Computed values

crystal, space group, system, method, average volume per atom [Å^3/atom]
AsGePZn, Cc, -, HSE06, 21.4
ScCd3AlO6, R3m, at 16 GPa, HSE06, 12.1
BiNY2, P4/nmm, +1% isotropic strain within the (110) plane, AM05, 23.2
cubic gallium antimonide, -, pressurized to 4 GPa, PET-OMAD-S (machine-learned potential), 26.6
K3EuBi2S6, C2/m, -, HSE06, 27.2
ordered Cs0.5Rb0.5H2N, Pm, -, PET-MAD-S 1.6+D3(BJ) (machine-learned potential), 15.9
C6MoSi4Ti, Pmm2, -, PBEsol, 11.1
HfZnNiAl, P63mc, -, HSE12s, 15.3
FeSi-type AlPd, -, -, r2SCAN, 14.4
Al2HfSi, I4/mmm, -, PBEsol, 16.1
C3S2 (carbon subsulfide), Cmce, -, r2SCAN+D3(BJ), 20.9
Ir2CuPtAl4, C222, -, PBEsol, 13.7
NScZr, P-6m2, +0.75% isotropic strain within the (11-20) plane, r2SCAN+SOC, 16.1
AuF6MgNa, P312, -, r2SCAN, 13.3
SrCa5O6, C2/m, -, r2SCAN, 14.4
InLaTe2, R3m, uniaxial strain ∥ [11-20]: -2%, PBEsol, 35.6